Computed values

Q: What does vdW-DF2 give for ZrCuSn in P-6m2, #187?
A: The mean density of states in a window of roughly ±0.2 eV centred on EF is 0.459 states/eV per atom.

Task: estimate the HSE06 result for KInO2 in P63/mmc.
Answer: cell length a 3.304 Å, unit-cell edge length c 12.24 Å, density ρ 5.333 g/cm³, mean nearest-neighbor separation 2.341 Å and min. internuclear distance 2.217 Å

Task: estimate the GGA-PBEsol result for MgZnBiSbN4 in Pc.
Answer: me* 0.67 mₑ

Task: estimate the r²SCAN result for Ge substituting for Ga (14-fold site) in Ru3PtGa4 in R-3m (1 in 16).
Answer: mean density of states in a window of roughly ±0.4 eV centred on EF 0.294 states/eV per atom

Q: What does HSE06+D3(BJ) give for a sheet of HfTiV2Se8 in C2/m (2 layers)?
A: The computed band gap is 0.00 eV.

Q: What does rev-vdW-DF2 give for the Cd_Zn defect in ZnO2 in Pa-3, #205 (on 1 of 16 sublattice sites) (remark: doubtful: it includes the strain energy of another functional's geometry)?
A: The substitution energy is 0.99 eV.

Q: What does r²SCAN give for the V_Au^× defect in CaAuZn3 in C2/c, #15 (supercell size: 30 atoms)?
A: The mean density of states in a window of roughly ±0.4 eV centred on EF is 0.429 states/eV per atom.

Q: What does DD-r2SCANH give for the V_O^× defect (4-fold site) in CaSn2O5 in Cmcm, #63 (supercell size: 48 atoms) (remark: doubtful)?
A: The computed largest gap near EF is 2.353 eV.

Task: estimate the r²SCAN result for La2CuSi2 in C2/m, #12.
Answer: mean density of states in a window of roughly ±0.4 eV centred on EF 0.578 states/eV per atom

Task: estimate the GGA-PBEsol result for a (110) slab of CoTi2Se4 (~10 Å thick).
Answer: mean density of states in a window of roughly ±0.2 eV centred on EF 0.582 states/eV per atom, spin polarisation near the Fermi level -21.57 % and maximum local spin moment 0.813 Bohr magnetons

Task: estimate the HSE03+SOC result for the (001) W2GeSi3 surface in P21/m, #11 (7.9 Å slab).
Answer: computed band gap 0.00 eV

Q: What does r²SCAN give for the Nb_Rh defect in L12 TaRh3 (on 1 of 24 sublattice sites)?
A: The cell length a is 3.879 Å, the average distance from the dopant site to its 12 nearest neighbors is 2.772 Å and the volume change per atom is 1.152 %.